H-covered Ge(110) with one adatom bound to each topmost Ge, etch step (*Ge)(*GeH)2GeF + HF(g) → (*GeH)2GeF2 + *GeH (HF breaking the Ge-Ge back bond), cell area 1.36 nm² / r2SCAN+rVV10 (remark: not checked against measurements) / adsorption energy ΔE_ads of the unreacted species (more negative = more strongly bound): -0.43 eV / energy of reaction (infinitely separated reactants to product): -0.05 eV